{"compound": "MgSc3S", "space_group": "Pm-3m", "system": "Se substituting for S, 25% Se", "method": "r²SCAN+rVV10", "N(E) within ~0.4 eV of EF [states/eV per atom]": 0.763}
{"compound": "BaPdO3", "space_group": "C2/m", "system": "(100) surface, 9.7 Å thick", "method": "r²SCAN", "valence band maximum below the vacuum level [eV]": 3.98}
{"compound": "SnGe6", "space_group": "P-1", "system": "neutral Sn vacancy, 28-atom cell, Ge-rich", "method": "PET-OMAD-S (machine-learned potential)", "defect formation enthalpy ΔHf [eV]": 1.97}
{"compound": "KLaSSe", "space_group": "R3m", "system": "(11-20) surface, 6.5 Å thick", "method": "r²SCAN+SOC", "valence band maximum below the vacuum level [eV]": 4.28}
{"compound": "U3H2O10", "space_group": "P-1", "system": "P(O) center (site 5 of 5), on 1 of 20 sublattice sites", "method": "TASK", "M_tot per cell [μB]": 0.997, "maximum site-projected spin moment [μB]": 0.443}
{"compound": "SrIn2P2", "space_group": "R-3m", "method": "r²SCAN+D3(BJ)-ATM", "formation energy per atom [eV/atom]": -0.79}
{"compound": "Mg2TeCl2", "space_group": "C2/m", "method": "MACE-MPA-0+D3(BJ) (machine-learned potential)", "elastic stiffness coefficient c44 [GPa]": 15.77, "νH": 0.223, "longitudinal sound speed in the polycrystalline material [km/s]": 3.765, "polycrystalline shear wave velocity [km/s]": 2.249, "elastic Debye temperature θD [K]": 257.6}
{"compound": "AgS2", "space_group": "Fmmm", "system": "Cu(Ag) center, on 1 of 10 sublattice sites", "method": "LDA", "N(E) within ~0.4 eV of EF [states/eV per atom]": 0.163}
{"compound": "Ni5CuAl4", "space_group": "P4/mmm", "method": "GGA-PBEsol", "Hill shear modulus [GPa]": 59.56, "Hill Young's modulus EH [GPa]": 160.7, "elastic stiffness coefficient c11 [GPa]": 196.4, "elastic stiffness coefficient c12 [GPa]": 177.8, "elastic stiffness coefficient c13 [GPa]": 154.2, "elastic stiffness coefficient c33 [GPa]": 234.3}
{"compound": "TiPtSe4", "space_group": "C2/m", "system": "sheet, 1 layer", "method": "HSE06+D3", "mean nearest-neighbor separation [angstrom]": 2.464, "thickness excluding van der Waals radii [angstrom]": 3.307, "lattice parameter a [angstrom]": 3.591, "b lattice parameter [angstrom]": 5.965}
{"compound": "BaPt4Al6", "space_group": "P-6m2", "system": "v(Al)^{0} center (12-fold site), 33-atom supercell, elemental reference states", "method": "HSE", "remark": "doubtful: it includes the strain energy of another functional's geometry", "defect formation enthalpy ΔHf [eV]": 2.28}
{"compound": "NaFeS2O8", "space_group": "C2/m", "system": "H(i)^{0} center, 36-atom supercell, elemental reference states", "method": "GAM", "remark": "not the ground state; doubtful: it includes the strain energy of another functional's geometry", "defect formation enthalpy ΔHf [eV]": -0.81}
{"compound": "Zr2TaSe6", "system": "v(Ta)^{0} center in a sheet, 36-site supercell", "method": "r²SCAN+SOC", "vacuum work function [eV]": 5.87}
{"compound": "CoPtSi", "space_group": "F-43m", "method": "MS-B86bl", "N(E) within ~0.2 eV of EF [states/eV per atom]": 0.405, "mean Fermi velocity ⟨vF⟩ [10⁵ m/s]": 7.149}
{"compound": "K2TaNbO6", "space_group": "Fm-3m", "method": "r²SCAN", "elastic Debye temperature θD [K]": 666.1}
{"compound": "VW2CN2", "space_group": "P3m1", "system": "Va(C)^{0} center, 24-atom supercell, elemental reference states", "method": "GGA-PBEsol", "defect formation enthalpy ΔHf [eV]": 2.25}